Simulation summary

[r2SCAN+rVV10//rev-vdW-DF2] reaction Ru(chd)(CO)3* + O* → Ru(chd)(CO)2* + CO2* on Ru(10-11), chd: 1,3-cyclohexadiene (remark: the same calculation in rev-vdW-DF2 missed its lab check; only an estimate, as no saddle converged): activation energy relative to the separately adsorbed reactants = 1.73 eV